{"formula": "MgBa2TeO6", "sg": "Fm-3m", "xc": "LAK", "remark": "doubtful", "hole effective mass (harmonic mean over directions) [m_0]": 1.333}
{"formula": "Na2Mg2CS", "sg": "P4mm", "case": "+1.5% biaxial strain in the (001) plane", "xc": "DFT (PBEsol)", "hole effective mass (harmonic mean over directions) [m_0]": 0.840, "total energy per atom referenced to zero strain [meV/atom]": 2.171, "average in-plane normal stress (+ tensile, − compressive) [GPa]": 1.280}
{"formula": "cubic perovskite caesium cadmium chloride", "xc": "RPBE", "remark": "doubtful", "hole effective mass (harmonic mean over directions) [m_0]": 1.835}
{"formula": "HfZrTi2O8", "sg": "C222", "case": "+2% biaxial strain in the (100) plane", "xc": "DFT (r2SCAN)", "remark": "doubtful", "hole effective mass (harmonic mean over directions) [m_0]": 3.094}
{"formula": "La4Y2O9", "sg": "C2/m", "case": "+2% biaxial strain in the (001) plane", "xc": "DFT (PBE)", "remark": "doubtful", "hole effective mass (harmonic mean over directions) [m_0]": 4.317}
{"formula": "HfSeO5", "sg": "Pnma", "xc": "WC", "remark": "doubtful", "hole effective mass (harmonic mean over directions) [m_0]": 1.775}
{"formula": "ZnPbO2", "sg": "P4mm", "case": "-3% uniaxial strain along [100], other dimensions held", "xc": "DFT (LDA)", "remark": "doubtful", "hole effective mass (harmonic mean over directions) [m_0]": 0.680}
{"formula": "SnGe2SiO8", "sg": "Pm", "xc": "PBE+D3", "hole effective mass (harmonic mean over directions) [m_0]": 1.452}